Simulation summary

Ti₂As, (001) film, ca. 14 Å thick by r²SCAN => vacuum work function 3.08 eV
chromium dinitride(112̄0) surface in P6̄m2, d_slab = 9.4 Å by r²SCAN (remark: doubtful) => vacuum work function 3.28 eV
CBiO₃, neutral point defect V_C in a sheet, supercell of 40 atoms by GGA-PBEsol (remark: doubtful) => vacuum work function 5.02 eV
MnAl₂Ge(001) surface in Cmcm, d_slab = 11.8 Å by r²SCAN (remark: doubtful) => vacuum work function 3.41 eV
Ni₄Au₂Si₇, (001) film, ca. 8 Å thick by DFT-LDA => vacuum work function 5.22 eV
Au₄Si(001) surface in C222₁, d_slab = 7.8 Å by DFT-LDA => vacuum work function 5.21 eV
MgTi₂Mo(110) surface in P4/mmm, d_slab = 4.5 Å by r²SCAN+rVV10 => vacuum work function 4.18 eV
ditin trisulfide, point defect Cl_S (2-fold site) in a sheet, substitution level 1/18 by r²SCAN+D3(BJ) => vacuum work function 4.47 eV
LaRh2P2 in P4/nmm, (100) surface, 12.5 Å film by HISS => vacuum work function 4.00 eV
HfMoGe(100) surface in Pnma, d_slab = 10.4 Å by HSE12s => vacuum work function 3.14 eV
B19 MoRh in Pmma, (100) surface, 11.0 Å film by GGA-PBEsol => vacuum work function 4.82 eV
LaPtPdAl2 in P4/nmm, (100) surface, 6.5 Å film by HSE12s => vacuum work function 3.76 eV
ordered InP₀.₅As₀.₅(110) surface in P4/mmm, d_slab = 11.1 Å by HSE => vacuum work function 4.83 eV
CaBi, (10-10) film, about 13 Å thick, with Ba for the outermost Ca by rev-vdW-DF2 (remark: doubtful) => vacuum work function 1.77 eV
MgY2S3, (100) film, about 8 Å thick ({110} on the underlying cubic axes), with Dy for the outermost Y by GGA-PBEsol => vacuum work function 2.96 eV
TiTaMnIr, (110) film, about 9 Å thick, with cobalt in place of the outermost iridium by SCAN+rVV10 (remark: doubtful) => vacuum work function 4.37 eV